Q: What does r2SCAN+rVV10//rev-vdW-DF2 give for NH3* dissociation to NH2* + H* on CH2CHCH2/Rh(211) with 2.8 CH2CHCH2 species/nm² (cell cross-section 1.07 nm^2) (remark: not checked against measurements; the slab's lower magnetic state isn't used)?
A: The surface reaction energy ΔE, each adsorbate in its own cell is -0.15 eV.

Q: What does transition-state theory on RPBE with r2SCAN+rVV10's prefactor give for a lone copper adatom at an A step on Cu(111) whose edge has tin in every second site (remark: the same calculation in r2SCAN+rVV10 missed its lab check on barriers; the adatom is metastable, as it's lower once it enters or rearranges the surface; the added element's arrangement is assumed; the prefactor is assumed, and may be tenfold off)?
A: The per-path rate constant for interlayer exchange down the step at 25 °C is 1.6e+09 s⁻¹, the per-path rate constant for interlayer exchange down the step at 100 °C is 7.3e+09 s⁻¹, the per-path rate constant for interlayer exchange down the step at 250 °C is 4.2e+10 s⁻¹ and the per-path rate constant for interlayer exchange down the step at 400 °C is 1.1e+11 s⁻¹.

Q: What does harmonic transition-state theory on r2SCAN+rVV10//rev-vdW-DF2 give for HCOOH* dissociation to CHOH* + O* on CH2CHCH2/Ir(111) with 2.9 CH2CHCH2 species/nm² (cell cross-section 1.03 nm^2) (remark: the same calculation in rev-vdW-DF2 missed its lab check on clean surfaces' barriers; any barrier to entering the layer is left out)?
A: The log10 γ (reaction probability per gas-phase collision with the surface, no blocking by the layer, 300 °C) is -5.4.

Q: What does r2SCAN+rVV10//rev-vdW-DF2 give for the reaction Ti(CH3)Cl3* → TiCl3* + CH3* on Si-terminated C54-TiSi2(111) precovered with 8.8 CH3 per nm² (cell cross-section 1.36 nm^2) (remark: the same calculation in rev-vdW-DF2 missed its lab check on clean surfaces' barriers; the surface itself rearranges; the layer rearranges into a higher form than its reference, and a lower one may exist; may include a further rebuilding of the surface; only an estimate, as no saddle converged; it binds differently on the clean surface)?
A: The transition-state energy relative to that on the clean surface, both referenced to the gas phase is 2.62 eV.

Q: What does HSE06 hybrid DFT give for a substitutional Ag impurity at the Ga site in beta-gallium oxide (charge -1, spin 1/2, on the Ga site with 6 O at a mean 2.00 Å, about C1 symmetry, nucleus: O with 3 Ga at 1.85 to 2.04 Å and 1 Ag at 2.25 Å, 2.25 Å from the atom with the most spin)?
A: The PAW-sphere p spin population of the atom is 0.067 electrons.

Q: What does rev-vdW-DF2//r2SCAN+rVV10 give for the reaction HF(g) → HF(surface, split or whole) on initially pristine α-Al2O3(0001) with HF adsorbed at 7.3 nm⁻² (1.37 nm^2 surface supercell) (remark: not checked against measurements; a rebuilt layer, which a real surface needn't reach)?
A: The incremental reaction energy, averaged from 5.1 per nm² up to this coverage is -1.75 eV.

Task: estimate the PBEsol on HSE06 geometries result for vanadium (V, which isn't a vacancy) on In's site in bixbyite In2O3 (space group Ia-3) (charge +1, spin 1/2, on the In site with 6 O at a mean 2.19 Å, about C2 symmetry, nucleus: In with 6 O at 2.17 to 2.27 Å, 3.78 Å from the atom with the most spin, mean of 2 alike).
Answer: NQCC of ¹¹⁵In 157 MHz and Voronoi spin population of the atom 0.001 electrons

Q: What does HSE06 hybrid DFT give for a Ti interstitial defect in HZO (HfZrO4) (space group No. 2) (atomically ordered alloy)?
A: The minimum Ti–O interatomic distance in charge state -1 is 2.04 Å.

Task: estimate the binary-encounter-Bethe (BEB) theory on Hartree-Fock orbitals with an ωB97M-V threshold result for gaseous Mg(OH)(hfac) (name: (hexafluoroacetylacetonato)(hydroxo)magnesium) (remark: not checked against measurements).
Answer: total electron-impact ionization cross section at 100 eV 18.2 Å², total electron-impact ionization cross section at 200 eV 16.5 Å², total electron-impact ionization cross section at 500 eV 10.8 Å² and total electron-impact ionization cross section at 1000 eV 6.81 Å²

Q: What does r2SCAN+rVV10 give for the band of the rock of SH2 bonded to Zn (mixed with the wag of SH2 bonded to Zn; 3 modes per cell) at the reacting site before the step S-H* + SiMe3(NMe2) → S-SiMe3* + HNMe2 on cubic (zinc-blende) ZnS(110) with H2S adsorbed two-thirds molecularly and one-third dissociatively as SH and H, at one molecule per surface Zn site (supercell cross-section 1.2 nm²)?
A: The ω_harm (intensity-weighted mean) is 603 cm-1 and the harmonic freq. (deuterated, H → D) is 430 cm-1.

Q: What does rev-vdW-DF2 give for Ru(acac)2(CO)2 adsorbed on Ru(10-11) (acac: acetylacetonate) (remark: this method missed its lab check)?
A: The chemisorption or physisorption energy (negative if bound) is -4.57 eV and the formation energy w.r.t. Ru(s) + CH4(g) + H2O(g) + H2(g) is 9.84 eV.

Q: What does PBEsol (partly with r2SCAN force constants) + T-matrix and Boltzmann transport give for Pb on Mg's site in MgO (space group Fm-3m) (charge +2, no free-carrier scattering, 1e20 defects/cm³) (remark: the same calculation in r2SCAN missed its lab check on dopants that give free carriers; the defect's scattering is probably a little low)?
A: The phonon thermal conductivity at 200 K is 44.9 W m⁻¹ K⁻¹, the phonon thermal conductivity at 400 K is 27.3 W m⁻¹ K⁻¹ and the phonon thermal conductivity at 600 K is 18.8 W m⁻¹ K⁻¹.

Q: What does LC-ωPBE-D3(BJ)/SMD//B3LYP-D4 give for H3PO4 attack on Ge(OH)3-F with Ge–F cleavage in water (3 additional explicit water molecules, 1 M etchant, associative mechanism) (remark: this method missed its lab check)?
A: The Gibbs energy of activation at 25 °C taken as the largest increase from the reactants or any preceding minimum is 43.0 kJ mol⁻¹ and the log₁₀(k_TST/s⁻¹) per bond (25 °C, [etchant] = 1 M) is 5.3.

Q: What does r2SCAN+rVV10 give for HfCp(NMe2)3 adsorbed on bare GaN(10-10) (molecular adsorption, coverage 0.55 nm⁻²) (remark: not checked against measurements; partly dissociated, with a bond stretched by over 18%; at best metastable, as a reacted form is lower in r2SCAN+rVV10)?
A: The E_slab+ads − E_slab − E_ads,free is -3.65 eV.

Task: estimate the r2SCAN on r2SCAN+rVV10 geometries result for an O atom (bonded to 2 H, and to Si of the surface) of intact adsorbed H2O on clean Si0.5Ge0.5(100)-p(2×2) with buckled dimers (θ = 0.82 nm⁻²) (remark: one random arrangement of the alloy).
Answer: Q_Bader of O (ground state) -1.37 e, Bader charge of O with the core hole (hole charge included) -0.93 e and adsorbate Bader electron gain in the core-hole state (overstates charge transfer) 0.38

Q: What does rev-vdW-DF2 give for solid Fe(C14H14O2) (C14H14O2 has SMILES c1cc2[c-](c1)COCc1ccc[c-]1COC2) (molecular crystal, space group P21/c, 8 formula units per primitive cell)?
A: The average Fe–C bond length is 2.024 Å, the shortest O···H contact between neighbouring molecules is 2.31 Å, the shortest C···H contact between neighbouring molecules is 2.65 Å, the closest intermolecular H···H contact is 2.15 Å and the shortest Fe···C contact between neighbouring molecules is 4.08 Å.